{"formula": "Sb diffusion along the symmetric tilt grain boundary of hcp Ru with boundary plane (11-22) and tilt axis [1-100]", "xc": "DFT-PBEsol", "remark": "the same calculation in r2SCAN missed its lab check", "segregation energy from its most stable site in bulk Ru (negative if bound) [eV]": -0.56}